First-principles data

amorphous InGaZnO4 capped with amorphous Al2O3, mean line of the regular In atoms inside the amorphous InGaZnO4 in a stack
functional: PBEsol on HSE06 geometries
remark: one small model of the interface
standard deviation over atoms of the initial-state In 3d shift: 0.17 eV

HfO2 on In-terminated InAs(001), mean line of the regular In atoms inside the InAs in a stack
functional: PBEsol on HSE06 geometries
remark: one small model of the interface
standard deviation over atoms of the initial-state In 3d shift: 0.08 eV

pseudomorphic In0.5Ga0.5As on InP(001), mean line of the regular In atoms inside the InP in a stack
functional: PBEsol on HSE06 geometries
remark: one small model of the interface; the alloy is an ordered stand-in
standard deviation over atoms of the initial-state In 3d shift: 0.01 eV